compound & case & theory & remark & C_Q(⁷¹Ga) [MHz] \\
\hline
amorphous InGaZnO4 of low density (5.24 g/cm³) & Ga atom (bonded to 4 O; 3.45 Å from the defect) at interstitial H (charge -1; as H on metal; nearest metals In at 1.7 Å, Ga at 2.7 Å, Zn at 3.0 Å, Zn at 3.3 Å and Ga at 3.5 Å) & LAK on r²SCAN geometries & such values missed their lab check; a learned potential made the glass; usually not the lowest form at this charge & 16.6 \\